Calculated properties

crystal & symmetry & system & functional & remark & electronic density of states near the Fermi level (within about 0.4 eV) [states/eV per atom] \\
\hline
NbVW intermetallic & Imma, #74 & - & HSEsol & - & 0.357 \\
Ba2NiP (barium nickel phosphide) & R3m, #160 & substitutional La on the Ba site (LaBa) (site 2 of 2), site fraction 1/14 & r2SCAN meta-GGA & - & 0.611 \\
hcp Cu & P63/mmc & Al substituting for Cu, under +1.5% of biaxial strain in the (0001) plane, 1 in 36 & DFT-LDA & doubtful & 0.316 \\
Mo2V2S5Se3 & Pm & neutral V vacancy (next to 1 S and 5 Se), 24-atom cell & rVV10 & doubtful: the cell, or its vacuum, may be too small for this result & 0.430 \\